Computed values

the reaction BI3* → BI2* + I* on Cu(111) / harmonic transition-state theory on rev-vdW-DF2 (remark: this method missed its lab check on barriers) / log10 of the forward rate coefficient in s⁻¹ at 200 °C: 12.4 / log10 of the forward rate coefficient in s⁻¹ at 300 °C: 12.4 / log10 of the forward rate coefficient in s⁻¹ at 400 °C: 12.4 / log10 of the reverse reaction rate per site in s⁻¹ at unit coverages and 300 °C: 9.0 / log10 of the fraction of gas-phase collisions with the surface that lead to reaction at 300 °C: 0.0
surface reaction cyclo[CH(O)CH2CH2CHCHCH2CH2CH](ads) → cyclo[CCH2CH2CH(O)CHCH2CH2CH](ads) + H(ads) on Ru(0001) / harmonic transition-state theory on r2SCAN+rVV10//rev-vdW-DF2 (remark: the same calculation in rev-vdW-DF2 missed its lab check on barriers) / log10 of the forward rate coefficient in s⁻¹ at 200 °C: 12.6 / log10 of the forward rate coefficient in s⁻¹ at 300 °C: 12.7 / log10 of the forward rate coefficient in s⁻¹ at 400 °C: 12.8 / log10 of the reverse reaction rate per site in s⁻¹ at unit coverages and 300 °C: 7.3
the reaction Ir(CH3)(CO)3* → Ir(CO)3* + CH3* on Al/Ir-terminated IrAl(110) / harmonic transition-state theory on RPBE//rev-vdW-DF2 / log10 of the forward rate coefficient in s⁻¹ at 200 °C: 0.6 / log10 of the forward rate coefficient in s⁻¹ at 300 °C: 2.7 / log10 of the forward rate coefficient in s⁻¹ at 400 °C: 4.3 / log10 of the reverse reaction rate per site in s⁻¹ at unit coverages and 300 °C: 0.0
the reaction Al(C2H5)3* + RuF5* → Al(C2H5)3F* + RuF4* on Al-terminated RuAl(100) / harmonic transition-state theory on rev-vdW-DF2 (remark: this method missed its lab check on barriers; a lower minimum lies just before the saddle; only an estimate, as no saddle converged; further bonds break past the saddle) / log10 of the site-normalized forward rate constant in s⁻¹ at unit coverages, 200 °C: 10.9 / log10 of the site-normalized forward rate constant in s⁻¹ at unit coverages, 300 °C: 11.4 / log10 of the site-normalized forward rate constant in s⁻¹ at unit coverages, 400 °C: 11.7
the reaction SiF2I* → SiFI* + F* on Si/Ti-terminated C54-TiSi2(131) (axes a < b < c) / harmonic transition-state theory on optB88-vdW//rev-vdW-DF2 (remark: the same calculation in rev-vdW-DF2 missed its lab check on barriers) / log10 of the forward rate coefficient in s⁻¹ at 200 °C: 5.7 / log10 of the forward rate coefficient in s⁻¹ at 300 °C: 6.9 / log10 of the forward rate coefficient in s⁻¹ at 400 °C: 7.7 / log10 of the reverse reaction rate per site in s⁻¹ at unit coverages and 300 °C: 2.2
surface reaction CHOH(a) → COH(a) + H(a) on the N termination of ε-TaN(10-11) / harmonic transition-state theory on r2SCAN+rVV10//rev-vdW-DF2 (remark: the same calculation in rev-vdW-DF2 missed its lab check on barriers) / log10 of the forward rate coefficient in s⁻¹ at 200 °C: 6.5 / log10 of the forward rate coefficient in s⁻¹ at 300 °C: 7.8 / log10 of the forward rate coefficient in s⁻¹ at 400 °C: 8.6 / log10 of the reverse reaction rate per site in s⁻¹ at unit coverages and 300 °C: 2.9
surface reaction Mo(CH2CHCH2)(ads) + O(ads) → Mo(CH2CHCH)(ads) + OH(ads) on Mo(110) / harmonic transition-state theory on optB88-vdW//rev-vdW-DF2 (remark: the same calculation in rev-vdW-DF2 missed its lab check on barriers) / log10 of the site-normalized forward rate constant in s⁻¹ at unit coverages, 200 °C: 0.2 / log10 of the site-normalized forward rate constant in s⁻¹ at unit coverages, 300 °C: 2.5 / log10 of the site-normalized forward rate constant in s⁻¹ at unit coverages, 400 °C: 4.0 / log10 of the reverse reaction rate per site in s⁻¹ at unit coverages and 300 °C: 10.0
the reaction C6H6* → cyclo[CCHCHCHCHCH]* + H* on Al-terminated γ-TiAl(110) / harmonic transition-state theory on optB88-vdW//rev-vdW-DF2 (remark: the same calculation in rev-vdW-DF2 missed its lab check on barriers) / log10 of the forward rate coefficient in s⁻¹ at 200 °C: -1.0 / log10 of the forward rate coefficient in s⁻¹ at 300 °C: 1.4 / log10 of the forward rate coefficient in s⁻¹ at 400 °C: 3.0 / log10 of the reverse reaction rate per site in s⁻¹ at unit coverages and 300 °C: 3.1 / log10 of the fraction of gas-phase collisions with the surface that lead to reaction at 300 °C: -9.1
reaction Co(CO)2* → Co(CO)* + CO* on Co/Si-terminated CoSi(100) precovered with 8.5 SiCl per nm², slab cell with a surface area of 1.17 nm² / harmonic transition-state theory on RPBE//rev-vdW-DF2 (remark: the layer rearranges into a higher form than its reference, and a lower one may exist; the search may have missed a lower arrangement of the layer; only an estimate, as no saddle converged) / log10 of the forward rate coefficient in s⁻¹ at 200 °C: 12.2 / log10 of the forward rate coefficient in s⁻¹ at 300 °C: 12.4 / log10 of the forward rate coefficient in s⁻¹ at 400 °C: 12.5 / log10 of the reverse reaction rate per site in s⁻¹ at unit coverages and 300 °C: 3.2
Al(CH3)3Cl(ads) → Al(CH3)3(ads) + Cl(ads) on Al3Sc(111) with mixed Al/Sc termination / harmonic transition-state theory on r2SCAN+rVV10//rev-vdW-DF2 (remark: the same calculation in rev-vdW-DF2 missed its lab check on barriers; an adsorbate has partly split; the path may rise further; only an estimate, as no saddle converged) / log10 of the forward rate coefficient in s⁻¹ at 200 °C: 10.7 / log10 of the forward rate coefficient in s⁻¹ at 300 °C: 10.9 / log10 of the forward rate coefficient in s⁻¹ at 400 °C: 11.0
the reaction B2* → 2 B* on Al/Co-terminated CoAl(110) / harmonic transition-state theory on rev-vdW-DF2 (remark: this method missed its lab check on barriers; the surface itself rearranges; the saddle has no imaginary mode on a rigid slab) / log10 of the forward rate coefficient in s⁻¹ at 200 °C: 11.5 / log10 of the forward rate coefficient in s⁻¹ at 300 °C: 11.9 / log10 of the forward rate coefficient in s⁻¹ at 400 °C: 12.1
splitting of cyclo[CH2CH2CH2CHCHCH] into cyclohexa-1,3-diene and atomic hydrogen on iridium (111) (all species adsorbed), chd: 1,3-cyclohexadiene / harmonic transition-state theory on RPBE//rev-vdW-DF2 / log10 of the forward rate coefficient in s⁻¹ at 200 °C: 6.5 / log10 of the forward rate coefficient in s⁻¹ at 300 °C: 7.6 / log10 of the forward rate coefficient in s⁻¹ at 400 °C: 8.4 / log10 of the reverse reaction rate per site in s⁻¹ at unit coverages and 300 °C: 6.2
the reaction Rh(CH2CHCCH2)* → Rh* + CH2CHCCH2* on Rh(211) / harmonic transition-state theory on RPBE//rev-vdW-DF2 / log10 of the forward rate coefficient in s⁻¹ at 200 °C: 5.5 / log10 of the forward rate coefficient in s⁻¹ at 300 °C: 6.7 / log10 of the forward rate coefficient in s⁻¹ at 400 °C: 7.6 / log10 of the reverse reaction rate per site in s⁻¹ at unit coverages and 300 °C: 12.1
reaction NiH(tmeda)Cl* → Ni(tmeda)Cl* + H* on Al/Ni-terminated NiAl(110), tmeda: tetramethylethylenediamine / harmonic transition-state theory on optB88-vdW//rev-vdW-DF2 (remark: the same calculation in rev-vdW-DF2 missed its lab check on barriers; further bonds break past the saddle) / log10 of the forward rate coefficient in s⁻¹ at 200 °C: 8.1 / log10 of the forward rate coefficient in s⁻¹ at 300 °C: 9.0 / log10 of the forward rate coefficient in s⁻¹ at 400 °C: 9.7 / log10 of the reverse reaction rate per site in s⁻¹ at unit coverages and 300 °C: 10.5
Mo(NH2)F6*-to-Mo(HF)(NH)F5* conversion on Mo/N-terminated beta-Mo2N(001) / harmonic transition-state theory on rev-vdW-DF2 (remark: this method missed its lab check on barriers; only an estimate, as no saddle converged) / log10 of the forward rate coefficient in s⁻¹ at 200 °C: 1.7 / log10 of the forward rate coefficient in s⁻¹ at 300 °C: 3.6 / log10 of the forward rate coefficient in s⁻¹ at 400 °C: 5.0
reaction CH3O(a) → HCHO(a) + H(a) on IrSi(011), Si termination, b < a < c axis convention / harmonic transition-state theory on RPBE//rev-vdW-DF2 / log10 of the forward rate coefficient in s⁻¹ at 200 °C: -2.9 / log10 of the forward rate coefficient in s⁻¹ at 300 °C: -0.3 / log10 of the forward rate coefficient in s⁻¹ at 400 °C: 1.4 / log10 of the reverse reaction rate per site in s⁻¹ at unit coverages and 300 °C: 5.3
the reaction AlBrCl2* → AlBrCl* + Cl* on Al-terminated Al3Ti(110) / harmonic transition-state theory on r2SCAN+rVV10//rev-vdW-DF2 (remark: the same calculation in rev-vdW-DF2 missed its lab check on barriers) / log10 of the forward rate coefficient in s⁻¹ at 200 °C: 10.1 / log10 of the forward rate coefficient in s⁻¹ at 300 °C: 10.5 / log10 of the forward rate coefficient in s⁻¹ at 400 °C: 10.9 / log10 of the reverse reaction rate per site in s⁻¹ at unit coverages and 300 °C: 11.7 / log10 of the fraction of gas-phase collisions with the surface that lead to reaction at 300 °C: 0.0
the reaction CCHCHO* → CCHCO* + H* on Co(0001) / harmonic transition-state theory on r2SCAN+rVV10//rev-vdW-DF2 (remark: the same calculation in rev-vdW-DF2 missed its lab check on barriers) / log10 of the forward rate coefficient in s⁻¹ at 200 °C: 8.1 / log10 of the forward rate coefficient in s⁻¹ at 300 °C: 8.9 / log10 of the forward rate coefficient in s⁻¹ at 400 °C: 9.5 / log10 of the reverse reaction rate per site in s⁻¹ at unit coverages and 300 °C: 8.9
reaction Mo((CH3)3CN)2(N(CH3)2)2* → Mo((CH3)3CN)2(CH3NCH2)(N(CH3)2)* + H* on Si-terminated hexagonal MoSi2(10-11) / harmonic transition-state theory on r2SCAN+rVV10//rev-vdW-DF2 (remark: the same calculation in rev-vdW-DF2 missed its lab check on barriers; further bonds break past the saddle) / log10 of the forward rate coefficient in s⁻¹ at 200 °C: 2.2 / log10 of the forward rate coefficient in s⁻¹ at 300 °C: 4.2 / log10 of the forward rate coefficient in s⁻¹ at 400 °C: 5.5 / log10 of the reverse reaction rate per site in s⁻¹ at unit coverages and 300 °C: -2.7 / log10 of the fraction of gas-phase collisions with the surface that lead to reaction at 300 °C: 0.0
cleavage of bromine from surface-bound SiBr2I, with SiBrI and Br both staying adsorbed, on Mo3Si(110) terminated by silicon / harmonic transition-state theory on RPBE//rev-vdW-DF2 / log10 of the forward rate coefficient in s⁻¹ at 200 °C: 9.9 / log10 of the forward rate coefficient in s⁻¹ at 300 °C: 10.4 / log10 of the forward rate coefficient in s⁻¹ at 400 °C: 10.8 / log10 of the reverse reaction rate per site in s⁻¹ at unit coverages and 300 °C: 10.5
cleavage of hydrogen from surface-bound CH3CH, with CH2CH and H both staying adsorbed, on TaSi2(10-12) terminated by silicon / harmonic transition-state theory on optB88-vdW//rev-vdW-DF2 (remark: the same calculation in rev-vdW-DF2 missed its lab check on barriers) / log10 of the forward rate coefficient in s⁻¹ at 200 °C: 5.9 / log10 of the forward rate coefficient in s⁻¹ at 300 °C: 7.1 / log10 of the forward rate coefficient in s⁻¹ at 400 °C: 7.9 / log10 of the reverse reaction rate per site in s⁻¹ at unit coverages and 300 °C: 7.6
reaction iPr-dad* → CH3CH(CH3)NCHCH* + CH3CH(CH3)N* on Si-terminated NiSi2(111), iPr-dad: 1,4-diisopropyl-1,4-diazabutadiene / harmonic transition-state theory on optB88-vdW//rev-vdW-DF2 (remark: the same calculation in rev-vdW-DF2 missed its lab check on barriers) / log10 of the forward rate coefficient in s⁻¹ at 200 °C: -2.3 / log10 of the forward rate coefficient in s⁻¹ at 300 °C: 0.3 / log10 of the forward rate coefficient in s⁻¹ at 400 °C: 2.1 / log10 of the reverse reaction rate per site in s⁻¹ at unit coverages and 300 °C: 2.9 / log10 of the fraction of gas-phase collisions with the surface that lead to reaction at 300 °C: 0.0
dissociation of cyclo[C(CH2CH3)(SiI)CHCHCHCH]* into cyclo[C(CH2CH3)(Si)CHCHCHCH]* and I* on the Ni-terminated (100) slab of δ-Ni2Si (b < a < c) / harmonic transition-state theory on RPBE//rev-vdW-DF2 / log10 of the forward rate coefficient in s⁻¹ at 200 °C: 12.3 / log10 of the forward rate coefficient in s⁻¹ at 300 °C: 12.4 / log10 of the forward rate coefficient in s⁻¹ at 400 °C: 12.5 / log10 of the reverse reaction rate per site in s⁻¹ at unit coverages and 300 °C: 3.0
dissociation of adsorbed CH3CCHC into CH2CCHC* and H* on Al-terminated θ-CuAl2(001) / harmonic transition-state theory on RPBE//rev-vdW-DF2 (remark: the surface itself rearranges) / log10 of the forward rate coefficient in s⁻¹ at 200 °C: 1.2 / log10 of the forward rate coefficient in s⁻¹ at 300 °C: 3.1 / log10 of the forward rate coefficient in s⁻¹ at 400 °C: 4.5 / log10 of the reverse reaction rate per site in s⁻¹ at unit coverages and 300 °C: 9.7